First-principles data

- rock-salt sodium bromide in Fm$\bar{3}$m: PBE a-axis lattice constant 6.021 Å, density ρ 3.131 g cm⁻³, avg. NN distance r$_{NN}$ 3.011 Å, avg. distance from Br to its 6 NNs 3.011 Å; vs lab value: a = 5.96 Å (rock-salt (B1), 298 K), density = 3.2 g/cm³ (NaCl structure)